| Compound | Space group | Functional | Remark | ΔHf [eV/atom] |
|---|---|---|---|---|
| AgCu2AsTe4 | I-42m | r2SCAN meta-GGA | - | -0.06 |
| SnGe2STe2 | P-3m1 | r2SCAN meta-GGA | - | -0.08 |
| Sc2H2FBr3 | P3m1 | rev-vdW-DF2 | - | -1.82 |
| Pb2CdSn3S6 | C2/m | r2SCAN meta-GGA | doubtful: it includes the strain energy of another functional's geometry | -0.54 |
| BiNiO3 | Imma | r2SCAN meta-GGA | - | -1.16 |
| CuAu-ordered InGaSb2 | P-4m2 | DFT (PBEsol) | - | -0.08 |
| Sr4Ir4Ga2SnGe | I4mm | DFT (PBEsol) | - | -0.52 |
| Cr3Ni | Cmmm | HSE06 hybrid DFT | - | 0.91 |
| Ge2HfSe2Te2 | C2/m | rev-vdW-DF2 | - | -0.38 |
| Mg2Zn2STe3 | R3m | GAM | - | -0.40 |
| SrMg2Cu | Cmcm | PET-OMat-S (machine-learned potential) | - | -0.11 |
| Mg2AlBiO6 | R3 | r2SCAN+rVV10 | doubtful: it includes the strain energy of another functional's geometry | -2.43 |
| IrPt2PdSi4 | Pm | SevenNet-l3i5 (machine-learned potential) | - | -0.66 |
| TaNbC2 | C2/m | r2SCAN meta-GGA | - | -0.72 |
| HfTa2Se4 | C2/m | RPA@r2SCAN | doubtful: it includes the strain energy of another functional's geometry | -1.00 |
| PdCu4Ag | F-43m | SevenNet-l3i5 (machine-learned potential) | - | -0.03 |